DFT results

HSE run on near-interface V_O–F complex for SiO2 on strain-relaxed Si0.5Ge0.5(001), at a depth of 0.0 Å in amorphous SiO2 from interface 1 (remark: one site in one model; not checked against measurements) finished: Eb,F (positive if bound) w.r.t. interstitial F 8.8 Å into Si0.5Ge0.5 at EF = EV(Si0.5Ge0.5) = 1.06 eV, binding energy (positive if bound) relative to interstitial F 8.8 Å into the Si0.5Ge0.5, Fermi level at mid-gap of Si0.5Ge0.5 = 1.06 eV